Calculated properties

When substitutional La on the Al site adjacent to substitutional La on the Al site in alpha-aluminium oxide (R-3c, no. 167) (charge -1, spin 1/2, about C1 symmetry, nucleus: Al with 6 O at 1.80 to 2.06 Å, 3.39 Å from the atom with the most spin) is calculated with HSE06, the ²⁷Al quadrupolar coupling constant is -11.6 MHz, the electric field gradient asymmetry parameter is 0.15, the spin density integrated over the atom's Voronoi cell is 0.006 electrons, the net s-electron spin within the atom's projector augmented-wave sphere is 0.004 electrons, the N_p↑ − N_p↓ in the atom's PAW sphere is 0.002 electrons and the d-orbital spin population in the atom's PAW sphere is 0.001 electrons.
We ran r2SCAN on HSE06 geometries on substitutional C on the N site adjacent to substitutional Hf on the Al site in wurtzite aluminium nitride (P6_3mc, no. 186) (charge -1, spin 1/2, about Cs symmetry, nucleus: Al with 4 N at 1.85 to 1.90 Å, 5.32 Å from the atom with the most spin, mean of 2 alike) (remark: the sign means little, as η is near 1) and found that its ²⁷Al quadrupolar coupling constant is 2.93 MHz.